Computed values

Compound  Case  Theory  Remark  Result
amorphous HfO2 with 6.7 OH per nm²  C atom (bonded to 3 H and N) of intact adsorbed MeNH2, coverage 0.84 per nm²  r2SCAN ΔSCF on r2SCAN+rVV10 geometries  its lab check passed, but had no case like this; one small patch, and a learned potential made the glass  E$_B$(C 1s) (adsorbate-free surface E$_{vac}$ = 0, calibrated to one experimental line) 290.83 eV
bare Ge(100), with buckled dimers (p(2×2))  C atom (bonded to H and 2 C, and to Ge of the surface; one of 2 alike) of intact adsorbed Ru(EtCp)2, coverage 0.78 per nm²  r2SCAN ΔSCF on r2SCAN+rVV10 geometries  its lab check passed, but had no case like this; partly dissociated, with a bond stretched by over 18%  E$_B$(C 1s) (adsorbate-free surface E$_{vac}$ = 0, calibrated to one experimental line) 289.15 eV
β-Si$_3$N$_4$(0001) termination carrying 6.0 NH$_2$ + 6.0 NH per nm²  C atom (in a molecule with no bond to the surface; bonded to N and 3 C; one of 2 alike) of intact adsorbed W(NtBu)2(NMe2)2, at a coverage of 0.67/nm²  PBEsol ΔSCF on r2SCAN+rVV10 geometries  its lab check passed, but had no case like this  E$_B$(C 1s) (adsorbate-free surface E$_{vac}$ = 0, calibrated to one experimental line) 290.30 eV
hydroxylated monoclinic ZrO2(-111), with 4.5 bridging OH per nm²  C atom (bonded to H and 2 C; one of 4 alike) of intact adsorbed MgCp2, coverage 0.75 per nm²  r2SCAN ΔSCF on r2SCAN+rVV10 geometries  its lab check passed, but had no case like this; partly dissociated, with a bond stretched by over 18%; a bond of the surface opens  E$_B$(C 1s) (adsorbate-free surface E$_{vac}$ = 0, calibrated to one experimental line) 287.86 eV
clean Al(111) surface  C atom (in C6H7; bonded to 3 C, and to Al of the surface) of reacted Pt(MeCp)Me3 (split into C3H9Pt (on Al) and C6H7 (on Al)), at a coverage of 0.91/nm²  RPBE ΔSCF on r2SCAN+rVV10 geometries  its lab check passed, but had no case like this; other products may be lower; a charge-transfer final state, so the main line may lie higher  C 1s core-level binding energy relative to E$_F$ (calibrated against one experimental peak) 285.07 eV
dried amorphous SiO2, with strained, exposed Si and 1.4 free OH per nm²  C atom (bonded to H, 2 C and Mg; C-C 1.42 Å, C-Mg 2.33 Å; one of 5 alike) of intact adsorbed MgCp2, coverage 0.69 per nm²  r2SCAN ΔSCF on r2SCAN+rVV10 geometries  its lab check passed, but had no case like this; one small patch, and a learned potential made the glass; the surface is metastable, as it has a lower form; partly dissociated, with a bond stretched by over 18%; at best metastable, as a reacted form is lower  E$_B$(C 1s) (adsorbate-free surface E$_{vac}$ = 0, calibrated to one experimental line) 290.28 eV
bare wurtzite ZnO(10-10)  C atom (in C9H21O3Ti; bonded to 3 H and C; C-C 1.51 Å; one of 4 alike) of the adsorbed product of the step Ti(OiPr)4 → Ti(OiPr)3* + OiPr*, coverage 0.75 per nm²  HSE06 ΔSCF on r2SCAN+rVV10 geometries  its lab check passed, but had no case like this; the product may have lower forms  E$_B$(C 1s) (adsorbate-free surface E$_{vac}$ = 0, calibrated to one experimental line) 289.98 eV
amorphous Al$_2$O$_3$ with a surface OH density of 7.2 nm⁻²  C atom (bonded to 3 H and N; one of 8 alike) of intact adsorbed Zr(NMe2)4, at a coverage of 0.45/nm²  PBEsol ΔSCF on r2SCAN+rVV10 geometries  its lab check passed, but had no case like this; one small patch, and a learned potential made the glass; the surface is metastable, as it has a lower form; at best metastable, as a reacted form is lower  E$_B$(C 1s) (adsorbate-free surface E$_{vac}$ = 0, calibrated to one experimental line) 290.41 eV
Si(100)-(2×1) with two H atoms per dimer, one at each end  C atom (in C9H17N2Zr; bonded to 3 H and N; one of 4 alike) of the adsorbed product of the step Si-H* + ZrCp(NMe2)3 → Si-Zr(C5H5)(NMe2)2* + HNMe2, at a coverage of 0.85/nm²  HSE06 ΔSCF on r2SCAN+rVV10 geometries  its lab check passed, but had no case like this; the product may have lower forms  E$_B$(C 1s) (adsorbate-free surface E$_{vac}$ = 0, calibrated to one experimental line) 290.56 eV
bare 4H-SiC(11-20)  C atom (in C2H5S; bonded to 2 H, C and S) of reacted EtSH (split into C2H5S (on Si) and H (on C)), coverage 0.93 per nm²  PBEsol ΔSCF on r2SCAN+rVV10 geometries  its lab check passed, but had no case like this; other products may be lower  E$_B$(C 1s) (adsorbate-free surface E$_{vac}$ = 0, calibrated to one experimental line) 290.12 eV; C 1s CLS relative to the substrate component 2.02 eV
hydroxylated anatase TiO2(001), with 4.7 terminal OH per nm²  C atom (in C9H24N3Ti; bonded to 3 H and N; one of 3 alike) of the adsorbed product of the step O-H* + Ti(NEtMe)4 → O-Ti(NEtMe)3* + HNEtMe, coverage 0.78 per nm²  HSE06 ΔSCF on r2SCAN+rVV10 geometries  its lab check passed, but had no case like this; the real surface's full reconstruction is left out; the product may have lower forms  E$_B$(C 1s) (adsorbate-free surface E$_{vac}$ = 0, calibrated to one experimental line) 290.46 eV
bare Si$_{0.5}$Ge$_{0.5}$(100) in the p(2×2) buckled-dimer reconstruction  C atom (in C2H5; bonded to 2 H and C, and to Si of the surface) of reacted ZnEt2 (split into C2H5Zn (on Ge) and C2H5 (on Si)), at a coverage of 0.82/nm²  r2SCAN ΔSCF on r2SCAN+rVV10 geometries  its lab check passed, but had no case like this; one random arrangement of the alloy; other products may be lower  E$_B$(C 1s) (adsorbate-free surface E$_{vac}$ = 0, calibrated to one experimental line) 288.86 eV